Simulation summary

Formula, System, Functional, Remark, "lg(k/s⁻¹), adsorbed state → TS, at 400 °C", "lg(k/s⁻¹), adsorbed state → TS, at 600 °C", "lg(k/s⁻¹), adsorbed state → TS, at 800 °C", "lg(k/s⁻¹), adsorbed state → TS, at 1000 °C"
"2×1-reconstructed Si(001) with rebonded SB steps, otherwise H-terminated", "reaction NH3(g) → NH2* + H* (dissociative adsorption) at two neighbouring rebonded atoms at a step's foot (bare Si and bare Si), 4.73 nm² cell", transition-state theory on HSE06-D3(BJ)//r2SCAN+rVV10, r2SCAN+rVV10 missed its lab check on barriers, 10.4, 10.9, 11.3, 11.5